1. bare Mo(110), surface Mo atom (bonded to 10 Mo, and to Ru of the adsorbate; 0.1 Å above the adsorbate-free surface's top heavy atom; one of 4 alike) beside the adsorbed product of the step RuCp2 → Ru(C5H5)* + C5H5*, coverage 0.89 per nm²: r2SCAN on r2SCAN+rVV10 geometries (remark: the product may have lower forms) Bader charge of Mo (ground state) 0.12 e, Bader charge of Mo (with the core hole, counting its charge) -0.36 e